Computed values

## AgRhS$_{2}$ (No. 11)
r2SCAN+D4 results
heat of formation: -0.46 eV atom⁻¹

## CoSi$_{2}$Th (No. 63)
r2SCAN results
heat of formation: -0.77 eV atom⁻¹

## GeTe (Cmcm)
r2SCAN+D4 results
heat of formation: -0.02 eV atom⁻¹
expt.: GeTe (R3m): formation enthalpy -7.8 kcal/mol (298 K)

## Ba$_{4}$MgN$_{6}$Si$_{2}$ (No. 70)
HSE06 results
heat of formation: -0.99 eV atom⁻¹

## Ba$_{2}$Sb$_{3}$ (No. 14)
r2SCAN+rVV10 results
heat of formation: -1.06 eV atom⁻¹

## Ge$_{6}$Rh$_{7}$Zr$_{4}$ (No. 229)
r2SCAN results
heat of formation: -0.92 eV atom⁻¹

## Al$_{15}$As$_{4}$FeSb$_{12}$ (No. 160)
r2SCAN+rVV10 results
heat of formation: -0.23 eV atom⁻¹

## MgS$_{4}$Zn$_{3}$ (No. 215)
r2SCAN results
heat of formation: -1.14 eV atom⁻¹

## LiOSeY (No. 129)
HSE06 results
heat of formation: -2.56 eV atom⁻¹

## RbLaO2 (R-3m)
r2SCAN results
heat of formation: -2.83 eV atom⁻¹

## Ga4SnSb2Se (I-42m)
HSEsol results
heat of formation: -0.24 eV atom⁻¹

## Rb$_{2}$S$_{3}$Si (No. 12)
r2SCAN results
heat of formation: -1.31 eV atom⁻¹

## Ba2CuO2Cl (R-3m)
r2SCAN results
heat of formation: -2.36 eV atom⁻¹

## RbFeMo2O8 (P-3)
r2SCAN+U+rVV10 results
heat of formation: -1.96 eV atom⁻¹

## Ge$_{3}$Si (No. 115)
r2SCAN results
heat of formation: 0.01 eV atom⁻¹

## Ir$_{2}$ThY (No. 38)
r2SCAN results
heat of formation: -0.97 eV atom⁻¹

## Cu$_{3}$Se$_{3}$Tl (No. 148)
r2SCAN results
heat of formation: -0.26 eV atom⁻¹

## BaF$_{8}$Pm$_{2}$ (No. 12)
r2SCAN+rVV10 results
heat of formation: -4.44 eV atom⁻¹

## CaHf$_{7}$O$_{15}$ (No. 1)
r2SCAN results
heat of formation: -3.71 eV atom⁻¹

## BiHo$_{2}$Ni$_{2}$ (No. 65)
r2SCAN results
heat of formation: -0.61 eV atom⁻¹

## Mg$_{2}$PtSn (No. 61), no spin
r2SCAN results
heat of formation: -0.60 eV atom⁻¹

## Cd$_{2}$In$_{6}$Mg$_{3}$ (No. 2)
r2SCAN+rVV10 results
heat of formation: -0.05 eV atom⁻¹

## HfO$_{4}$V (No. 12)
r2SCAN+U results
heat of formation: -3.13 eV atom⁻¹

## KFeF$_{4}$ (potassium tetrafluoroferrate(III)) (No. 63)
r2SCAN+U results
heat of formation: -2.84 eV atom⁻¹